First-principles data

formula	space group	method	formation energy per atom [eV/atom]
L12 LaPd$_{3}$	-	GGA-PBE	-0.80
ordered Cd$_{0.5}$Zn$_{0.5}$Se	No. 115	r²SCAN	-0.79
RbLiSiP$_{2}$	No. 93	r²SCAN+rVV10	-0.67
Sr$_{2}$PbI$_{6}$	No. 166	r²SCAN+rVV10	-1.53